1. Pt3Cd3Ga2 (Pmm2): SevenNet-l3i5 (machine-learned potential) heat of formation -0.29 eV/atom
2. In2Fe3 (R-3m): GGA-PBEsol heat of formation 0.11 eV/atom
3. B2 ZnTm: LDA heat of formation -0.36 eV/atom
4. Co3RuSi8 (Cmmm): MS2 (remark: doubtful: it includes the strain energy of another functional's geometry) heat of formation -0.23 eV/atom
5. Sn2VSe6 (P-3m1): LDA heat of formation -0.41 eV/atom
6. ScCsCl3 (P6_3/mmc): GGA-PBE heat of formation -2.01 eV/atom
7. thallium cadmium triiodide (Cmcm): LDA heat of formation -0.86 eV/atom
8. magnesium silicon nitride (P3m1): PET-MAD-S 1.6 (machine-learned potential) heat of formation -1.03 eV/atom